{"formula": "W₈Al₃C", "sg": "P422", "xc": "MS-PBEl", "E_f [eV atom⁻¹]": 0.34}
{"formula": "In₂Al₃As₃P₂", "sg": "Imm2", "xc": "r2SCAN", "E_f [eV atom⁻¹]": -0.54}